Calculated properties

Cd4Hg2STe5 (space group P3m1) (-1% biaxial strain in the (0001) plane) was studied in Stillinger-Weber (force field), where its strain energy E_s equals 1.728 meV/atom and its mean biaxial stress (tension positive) equals -0.868 GPa.
NbRuCu4 (space group F-43m) was studied in SevenNet-0 (machine-learned potential), where its aggregate compressional wave velocity V_P equals 4.535 km/s, its transverse sound velocity v_t of the polycrystalline aggregate equals 1.660 km/s and its Debye characteristic temperature from elastic data equals 238.8 K.
Within mBEEF, Ir2MnGa (space group P4/mmm, tetragonal) is found to have a density of states N(E) averaged over approximately E_F ± 0.2 eV of 0.546 states/eV per atom, a mean magnitude of the group velocity on the Fermi surface of 3.550 10⁵ m/s, a spin polarization near E_F of 81.51 % and a largest local spin magnetic moment μ_spin of 3.819 μ_B.
Al7P2As2Sb3 (space group R3m, rhombohedral) was studied in PET-OMat-S (machine-learned potential) (remark: without LO-TO splitting), where its highest Γ-point phonon frequency equals 421 cm-1.
Within DD-RSH-CAM, HfSn2O6 (space group P-31m, trigonal) is found to have a computed lowest direct band-gap energy E_dir of 6.121 eV.
Within HISS, θ-Al2Cu (space group I4/mcm, tetragonal) is found to have a density of states N(E) averaged over approximately E_F ± 0.4 eV of 0.276 states/eV per atom.
GePb5C2 (space group P3m1, trigonal) was studied in HSE06, where its E_form equals 0.85 eV atom⁻¹.
HfSnSe2Te2 (space group Pm, monoclinic) was studied in r2SCAN, where its density of states N(E) averaged over approximately E_F ± 0.2 eV equals 0.213 states/eV per atom.